First-principles data

Crystal; Space group; Case; Method; Remark; Result; experimental value
FH2La; P6/mmm, no. 191; +0.8% axial strain in the [11-20] direction; DFT-PBEsol; -; "lattice constant c 4.609 Å; density 3.863 g/cm³; mean distance to the nearest neighbour 2.338 Å; shortest distance from La to its first shell of neighbours 2.305 Å; longest distance from La to its first shell of neighbours 2.399 Å; mean transverse strain -0.124 %"; -
LiNaNb2O6; R3, no. 146; biaxial ε∥ = +1%, (10-10) plane; DFT-PBE; -; "lattice constant c 14.14 Å; density 4.342 g/cm³; mean distance to the nearest neighbour 1.954 Å; shortest distance from Li to its first shell of neighbours 2.149 Å; longest distance from Li to its first shell of neighbours 2.377 Å; strain normal to the (10-10) plane -0.605 %"; -
Cd2MgS3; P63mc, no. 186; biaxial ε∥ = +1%, (10-10) plane; DFT-PBE; -; "lattice constant c 20.39 Å; density 3.776 g/cm³; mean distance to the nearest neighbour 2.523 Å; shortest distance from S to its first shell of neighbours 2.480 Å; longest distance from S to its first shell of neighbours 2.582 Å; strain normal to the (10-10) plane -1.038 %"; -
CaFe4Hf; P-6m2, no. 187; without spin polarization; DFT-PBE; doubtful; "lattice constant c 8.179 Å; density 8.663 g/cm³"; -
lead fluorosilicate (PbSiF6); R-3, no. 148; biaxial ε∥ = -1%, (10-10) plane; DFT (LDA); -; "lattice constant c 13.80 Å; density 5.839 g/cm³; mean distance to the nearest neighbour 1.778 Å; shortest distance from Pb to its first shell of neighbours 2.459 Å; longest distance from Pb to its first shell of neighbours 2.470 Å; strain normal to the (10-10) plane 1.130 %"; -
CdS2Zn; P3m1, no. 156; biaxial ε∥ = -2.4%, (10-10) plane; DFT-r2SCAN; -; "lattice constant c 25.68 Å; density 4.590 g/cm³; mean distance to the nearest neighbour 2.380 Å; shortest distance from Cd to its first shell of neighbours 2.478 Å; longest distance from Cd to its first shell of neighbours 2.507 Å; strain normal to the (10-10) plane 2.542 %"; -
rhombohedral barium titanate; -; biaxial ε∥ = +1.6%, (10-10) plane; DFT-PBE; -; "lattice constant c 7.212 Å; density 5.605 g/cm³; mean distance to the nearest neighbour 2.053 Å; shortest distance from O to its first shell of neighbours 1.843 Å; longest distance from O to its first shell of neighbours 1.930 Å; strain normal to the (10-10) plane -1.097 %"; "unstrained BaTiO3 (phase not stated): density 6.02 g/cm³ (with 0.45 wt% Fe2O3); unstrained BaTiO3 (rhombohedral, R3m): a = 5.656, c = 6.951 Å (hexagonal axes)"
Al2NP; P3m1, no. 156; biaxial ε∥ = -1.2%, (0001) plane; DFT-PBEsol; doubtful: the k-mesh, or the interpolation on it, may be too coarse; "lattice constant c 5.814 Å; shortest distance from N to its first shell of neighbours 1.899 Å"; -
InGaZnO4; R3m; -1% uniaxial strain along [11-20]; DFT-PBEsol; -; "lattice constant c 25.87 Å; density 6.379 g/cm³; mean distance to the nearest neighbour 1.983 Å; shortest distance from Ga to its first shell of neighbours 1.908 Å; longest distance from Ga to its first shell of neighbours 1.977 Å; mean transverse strain 0.349 %"; InGaZnO4 (R-3m): density 6.1 g/cm³ (single crystal, epitaxial film, X-ray reflectivity)
CaO6PbRu2; I-42m, no. 121; -2% axial strain in the [100] direction; DFT-PBE; -; "lattice constant c 8.070 Å; density 7.497 g/cm³; mean distance to the nearest neighbour 2.098 Å; shortest distance from O to its first shell of neighbours 1.995 Å; longest distance from O to its first shell of neighbours 2.019 Å; mean transverse strain 0.680 %"; -
BaFe2HfO6; R3, no. 146; biaxial ε∥ = +2%, (10-10) plane; DFT-PBE; -; "lattice constant c 14.85 Å; density 6.668 g/cm³; mean distance to the nearest neighbour 2.021 Å; shortest distance from O to its first shell of neighbours 1.908 Å; longest distance from O to its first shell of neighbours 2.456 Å; strain normal to the (10-10) plane -1.251 %"; -
BaMgNNa2O8P; P3, no. 143; +2.4% axial strain in the [11-20] direction; DFT-PBE; -; "lattice constant c 7.252 Å; density 3.654 g/cm³; mean distance to the nearest neighbour 1.733 Å; shortest distance from N to its first shell of neighbours 1.320 Å; longest distance from N to its first shell of neighbours 1.444 Å; mean transverse strain -0.723 %"; -